Simulation summary

monoclinic Rh4Co in No. 12
functional: SevenNet-l3i5 (machine-learned potential)
remark: without LO-TO splitting
highest-frequency Γ mode without LO–TO splitting: 233 cm^-1

rhombohedral Sn4SbP2 in No. 166
functional: PBEsol
remark: without LO-TO splitting
highest-frequency Γ mode without LO–TO splitting: 209 cm^-1

rhombohedral Cs2K2HgSb2 in No. 166
functional: PBEsol
remark: without LO-TO splitting
highest-frequency Γ mode without LO–TO splitting: 190 cm^-1

tetragonal Pt5Zn in No. 123
functional: PET-OMat-S (machine-learned potential)
remark: without LO-TO splitting
highest-frequency Γ mode without LO–TO splitting: 206 cm^-1

Ta4Ir5Zn in P4/mmm
functional: PBEsol
remark: without LO-TO splitting
highest-frequency Γ mode without LO–TO splitting: 222 cm^-1

trigonal ordered Ga0.25Al0.75As0.5Sb0.5 in No. 156
functional: PBEsol
remark: without LO-TO splitting
highest-frequency Γ mode without LO–TO splitting: 353 cm^-1

tetragonal La3GeN in No. 127
functional: PET-OMat-S (machine-learned potential)
remark: without LO-TO splitting
highest-frequency Γ mode without LO–TO splitting: 365 cm^-1

tetragonal Ag7Cu in No. 123
functional: PBEsol
remark: without LO-TO splitting
highest-frequency Γ mode without LO–TO splitting: 199 cm^-1